DFT results

IrNiMnScY in #129
functional: DFT (r2SCAN)
heat of formation: -0.56 eV/atom

AcCoO3 in C2/c
functional: r2SCAN+U
heat of formation: -2.55 eV/atom

BiLiS2 in #164
functional: r2SCAN+rVV10
heat of formation: -0.83 eV/atom

Zr3DyN2 in #12
functional: DFT (r2SCAN)
heat of formation: -1.31 eV/atom

Cu2SiO3 in #1
functional: DFT (r2SCAN)
heat of formation: -1.72 eV/atom

Ti4ScP5 in #63
functional: r2SCAN+rVV10
heat of formation: -1.37 eV/atom

NiCo3Mn3Hf in #166
functional: OFR2
heat of formation: -0.20 eV/atom

MnAgSbO4F2 in #71
functional: r2SCAN+U+rVV10
heat of formation: -1.50 eV/atom

MgZnBeO3 in C2/c
functional: DFT (r2SCAN)
heat of formation: -2.43 eV/atom

NiTeSe5 in #1
functional: r2SCAN+rVV10
heat of formation: -0.12 eV/atom

ordered CrSe1.5S0.5 in #6
functional: r2SCAN+rVV10
heat of formation: -0.69 eV/atom

Ni2MoSe5 in P3m1
functional: r2SCAN+rVV10
heat of formation: -0.47 eV/atom